Compound & System & Functional & Remark & Result \\
\hline
monoclinic HfO2(-111) after chlorination, with terminal and bridging Cl densities of 2.3 and 6.9 per nm² & one impact of a neutral 15 eV Ar atom, incident along the normal, aimed at a point 0.1 Å from the highest Hf atom, on a line that passes 0.10 Å from Hf at the top and 1.27 Å from O 1.5 Å below the top, slab at 0 K, depths below the host's highest atom, negative above it & r2SCAN molecular dynamics & one trajectory, not a mean & total kinetic energy of the slab atoms after 161.4 fs 4.23 eV; total kinetic energy of the slab atoms after 203.4 fs 3.44 eV \\
rearranged form of amorphous Si3N4 with F and NH & one impact of a neutral 35 eV Ar atom, incident along the normal, aimed at a point 0.1 Å from the middle of the widest gap between the top atoms, on a line that passes 0.24 Å from H 1.7 Å below the top and 0.37 Å from N 2.5 Å below the top, slab at 0 K, depths below the host's highest atom, negative above it & r2SCAN molecular dynamics & one trajectory, not a mean; a learned potential made the glass & total kinetic energy of the slab atoms after 1 fs 0.00 eV; total kinetic energy of the slab atoms after 6 fs 0.00 eV; total kinetic energy of the slab atoms after 11 fs 0.04 eV; total kinetic energy of the slab atoms after 16 fs 1.76 eV; total kinetic energy of the slab atoms after 21.5 fs 8.13 eV; total kinetic energy of the slab atoms after 22.5 fs 9.84 eV \\
clean (100) surface of Si0.5Ge0.5 with a p(2×2) arrangement of buckled dimers & one impact of a neutral 50 eV Ar atom, incident along the normal, on a line that passes 0.80 Å from Ge at the top and 1.81 Å from Ge 1.5 Å below the top, slab at 0 K, depths below the host's highest atom, negative above it & r2SCAN molecular dynamics & one trajectory, not a mean & total kinetic energy of the slab atoms after 316.9 fs 11.83 eV; total kinetic energy of the slab atoms after 652.9 fs 7.60 eV \\
hydroxylated α-cristobalite SiO2(101) surface (4.9 ≡Si–OH per nm²) with HF added at 2.5 per nm² & one impact of a neutral 50 eV Ar atom, incident along the normal, aimed at a point 0.1 Å from the highest Si atom, on a line that passes 0.65 Å from F 0.4 Å above the top and 0.10 Å from Si 1.1 Å below the top, slab at 0 K, depths below the host's highest atom, negative above it & r2SCAN molecular dynamics & the total energy wasn't well conserved; one trajectory, not a mean & total kinetic energy of the slab atoms after 26.1 fs 25.65 eV; total kinetic energy of the slab atoms after 35.7 fs 28.97 eV; total kinetic energy of the slab atoms after 63.4 fs 19.22 eV; total kinetic energy of the slab atoms after 105.4 fs 17.38 eV; total kinetic energy of the slab atoms after 153.4 fs 16.08 eV; total kinetic energy of the slab atoms after 186.4 fs 12.79 eV \\